- ScGaO₃ in R-3, rhombohedral, (01-15) face: r2SCAN E_surf 1.39 J m⁻²
- CdGaAlSiAs₄ in I-4, tetragonal, (103) face: r2SCAN E_surf 0.79 J m⁻²
- ordered Hg₀.₇₅Cd₀.₂₅O in P-43m, cubic, (211) face: r2SCAN E_surf 0.39 J m⁻²
- TiWAs₂ in P-6m2, hexagonal, (10-12) face: PBEsol E_surf 1.85 J m⁻²
- ZrNb2W in Fm-3m, (210) surface: PBEsol E_surf 2.42 J m⁻²
- TiMo₂C₂ in Cmcm, orthorhombic, (130) face: r2SCAN E_surf 2.08 J m⁻²
- PbBi₆O₁₂ in P-1, triclinic, (1-11) face: r2SCAN (remark: perhaps lowered by a distortion) E_surf 0.39 J m⁻²
- Zr₄BeB₇ in P-6m2, hexagonal, (20-21) face: r2SCAN E_surf 2.91 J m⁻²
- ordered Cd₀.₅Zn₀.₅Br₂ in I4₁cd, tetragonal, (110) face: r2SCAN (remark: perhaps lowered by a distortion) E_surf 0.17 J m⁻²
- AlN in F-43m, cubic, (331) face: r²SCAN+rVV10 (remark: may be polar) E_surf 3.50 J m⁻²
- AgGaSnSiP₄ in I-4, tetragonal, (213) face: r2SCAN (remark: may be polar) E_surf 0.90 J m⁻²
- Y₇ZrW₄N₁₆ in Pm, monoclinic, (100) face: r2SCAN E_surf 1.24 J m⁻²
- Zr₄N₃ in P4/mmm, tetragonal, (001) face: r2SCAN E_surf 1.53 J m⁻²
- DyLuIrAu in F-43m, cubic, (211) face: r2SCAN E_surf 1.32 J m⁻²
- (SF₃)(BF₄) in I-42m, tetragonal, (110) face: r2SCAN E_surf 0.03 J m⁻²
- WRe in P4/nmm, (001) surface: r2SCAN E_surf 3.22 J m⁻²
- Lu₃CuO₆ in P-1, triclinic, (012) face: r²SCAN+U E_surf 1.25 J m⁻²
- LiHf₂Ta₃P₆ in P6₃/mcm, hexagonal, (10-13) face: r2SCAN E_surf 1.37 J m⁻²
- CuNi6O8 in Fm-3m, (100) surface: r2SCAN E_surf 0.95 J m⁻²
- Ag2HgGeSe3S in Cm, (001) surface: r²SCAN+rVV10 E_surf 0.37 J m⁻²
- MgBeSiO₄ in Pnma, orthorhombic, (121) face: r2SCAN E_surf 1.40 J m⁻²
- Co₄Be₃Al in Im-3m, cubic, (100) face, spin polarization neglected: r2SCAN E_surf 2.69 J m⁻²
- LaInSb₂ in P2₁/m, monoclinic, (10-3) face: r²SCAN+rVV10 E_surf 0.76 J m⁻²
- Lu₅Ir₃ in P6₃/mcm, hexagonal, (10-10) face: r2SCAN E_surf 1.40 J m⁻²
- CaZr₂Ge₂O₆(BO₃)₂ in R-3, rhombohedral, (0001) face: r2SCAN E_surf 0.98 J m⁻²
- TlIn₂I₃ in P-3m1, trigonal, (11-20) face: r²SCAN+rVV10 E_surf 0.23 J m⁻²
- AlSb in F-43m, (100) surface: r2SCAN E_surf 0.88 J m⁻²
- InN in P63mc, (11-21) surface: r2SCAN E_surf 1.75 J m⁻²
- Zr₆Ti₂Re in C2/m, monoclinic, (201) face: r2SCAN E_surf 1.83 J m⁻²
- KSr₂Bi in Cmcm, orthorhombic, (010) face: r²SCAN+rVV10 E_surf 0.39 J m⁻²
- DyGaAl in P6₃/mmc, hexagonal, (20-23) face: r2SCAN E_surf 1.31 J m⁻²
- CuAl2-type Mo₂B, (101) face: r2SCAN E_surf 3.20 J m⁻²